{"formula": "intermetallic CaCuAl", "sg": "#62", "xc": "r²SCAN", "states at the Fermi level [per eV per atom]": 0.30}
{"formula": "ordered CaIrGa1.5Al0.5", "sg": "#8", "xc": "r²SCAN", "states at the Fermi level [per eV per atom]": 0.47}
{"formula": "intermetallic La3Fe2Sn7", "sg": "#65", "xc": "r²SCAN", "states at the Fermi level [per eV per atom]": 0.55}
{"formula": "intermetallic Y3Pt", "sg": "#63", "xc": "r²SCAN", "states at the Fermi level [per eV per atom]": 1.02}
{"formula": "nickel aluminum germanide (Ni15Al4Ge)", "sg": "#123", "xc": "r²SCAN", "states at the Fermi level [per eV per atom]": 0.57}
{"formula": "ordered PdSn0.75Si0.25", "sg": "#6", "xc": "r²SCAN", "states at the Fermi level [per eV per atom]": 0.26}
{"formula": "Ba4RhAuZn2", "sg": "P-6m2", "xc": "r2SCAN+rVV10", "states at the Fermi level [per eV per atom]": 0.56}
{"formula": "strontium hafnium tantalum oxide (Sr2HfTaO6)", "sg": "#225", "xc": "r²SCAN", "states at the Fermi level [per eV per atom]": 0.20}
{"formula": "potassium uranium selenide (KU2Se6)", "sg": "#71", "xc": "r2SCAN+rVV10", "states at the Fermi level [per eV per atom]": 0.12}
{"formula": "TaRhPt3", "sg": "C2/c", "xc": "r²SCAN", "states at the Fermi level [per eV per atom]": 0.98}
{"formula": "lanthanum nickel gallium germanide (La4Ni2GaGe4)", "sg": "#12", "xc": "r²SCAN", "states at the Fermi level [per eV per atom]": 0.50}
{"formula": "yttrium gallium iodide (Y4GaI5)", "sg": "#12", "xc": "r2SCAN+rVV10", "states at the Fermi level [per eV per atom]": 0.45}